crystal & space group & case & measured & method & remark & result \\
\hline
Ge5SiN8 & Pm & neutral N vacancy (site 6 of 8), 28-atom cell, from the pure elements & - & DFT-LDA & doubtful: it includes the strain energy of another functional's geometry & formation energy 3.04 eV \\
Ba2SnPbO6(100) surface & I4/m & film 5.9 angstroms in thickness & - & GGA-PBEsol & - & electron affinity χ 4.24 eV \\
TiGeSi(100) surface & C2/c & film 10.6 angstroms in thickness & - & GGA-PBEsol & - & DOS within ~0.2 eV of E_F 0.518 states/eV per atom \\
fluorite-type CoSi2(111) surface & Fm-3m & film 15.3 angstroms in thickness & - & GGA-PBEsol & - & ⟨d_NN⟩ 2.288 Å; distance between the top and bottom atomic planes of the slab 13.62 Å; minimum interatomic distance 2.269 Å \\
InGaNSb(11-20) surface & R3m & film 5.8 angstroms in thickness & - & GGA-PBE & doubtful: it includes the strain energy of another functional's geometry & γ_surf 0.38 J m-2 \\
NaTaO3 & R3c & - & NaTaO3 (phase not stated): band gap 4.0 eV (powder, NiO-loaded photocatalyst) & GGA-PBEsol & - & calculated E_gap 2.69 eV \\
BaCuO2(001) surface & Cmcm & film 6.0 angstroms in thickness & - & GGA-PBEsol & - & work function Φ 3.12 eV \\
Hf2GeSiO8 & I-4 & neutral missing oxygen atom (VO) (next to 1 Ge), 24-atom cell, chemical potentials of the pure elements & - & GGA-PBE & - & formation energy 3.77 eV \\
AlN & - & slab model of the (110) surface, around 11 angstroms thick, outermost aluminum swapped out for scandium & - & HSE & - & calculated lowest direct bandgap 2.535 eV \\
hcp Y(10-11) surface & - & film 5.4 angstroms in thickness & - & MACE-MPA-0 (machine-learned potential) & - & γ_surf 0.81 J m-2 \\
Sr2Cu3O5 & Immm & - & - & RPBE & - & E_f -1.47 eV per atom \\
YMn6Sn2Si2Ge2 & P6/mmm & - & - & GGA-PBE & - & DOS within ~0.4 eV of E_F 0.560 states/eV per atom; spin polarization ratio near the Fermi energy 1.12 %; largest on-site spin moment 2.120 μ_B; ΔH_mix relative to YMn6Sn4Ge2 (P6/mmm) and YMn6Si4Ge2 (P6/mmm) 66.13 meV per atom \\
PbSiC2 & P3m1 & neutral lead-on-silicon antisite (PbSi) (site 1 of 2), 32-atom host supercell & - & GGA-PBEsol & - & average outward displacement of the defect's nearest neighbors 0.237 Å; maximum change in position of a host atom 0.302 Å \\
ordered Ga0.8Al0.2As & Cm & - & Ga0.8Al0.2As (alloy, F-43m): band gap 1.76 eV (film, low temperature, -400 mV bias, photocurrent onset) & HSE06@PBE & - & calculated lowest direct bandgap 1.077 eV \\
ScCu2GaO4 & P-3m1 & neutral gallium-on-scandium antisite (GaSc), 32-atom host supercell & - & r2SCAN+D3(BJ)-ATM & - & calculated max. energy gap near E_F 1.367 eV; calculated highest occupied to lowest unoccupied eigenvalue gap 1.367 eV \\
zinc-blende MgSe(110) surface & - & film 16.8 angstroms in thickness & bulk MgSe (zinc blende, F-43m): band gap 4.05 eV (300 K) & HSE06@PBE & - & calculated lowest direct bandgap 3.659 eV \\
rock-salt EuO & - & - & - & GGA-PBE & doubtful & DOS within ~0.2 eV of E_F 0.722 states/eV per atom; spin polarization ratio near the Fermi energy 83.64 % \\
GaB2N2As(010) surface & Cm & film 7.5 angstroms in thickness & - & DFT-LDA & - & γ_surf 0.59 J m-2 \\
PdNiSi2(100) surface & Pmn2_1 & film 6.8 angstroms in thickness & - & GGA-PBE & - & DOS within ~0.2 eV of E_F 0.431 states/eV per atom \\
TaNSe & P21/c & (010) surface, 8.6 Å film & - & DFT-LDA & - & γ_surf 1.08 J m-2 \\
TaNb3N4 & P-6m2 & O substituting for N (next to 3 Nb and 3 Ta), 1 in 16 & - & SevenNet-0 (machine-learned potential) & - & substitutional energy -1.32 eV \\
CoNiSi4(101) surface & P4/mmm & film 6.2 angstroms in thickness & - & BLYP & doubtful: it includes the strain energy of another functional's geometry & γ_surf 0.78 J m-2 \\
K4Na2Al2AsP3 & Cm & - & - & GGA-PBEsol & doubtful: it includes the strain energy of another functional's geometry & ΔH_mix relative to K2NaAlAs2 (Ibam) and K2NaAlP2 (Ibam) 1.062 meV per atom \\
PdAuSn8 & C222 & (010) surface, 11.5 Å film & - & r2SCAN+rVV10 & - & γ_surf 0.58 J m-2 \\